DFT results

Q: What does HSE06 give for MoCd4 (Im-3m, no. 229)?
A: The bulk modulus B0 is 41 GPa.

Q: What does HSE06 give for CaZnGa3 (I-4m2, no. 119)?
A: The bulk modulus B0 is 59 GPa.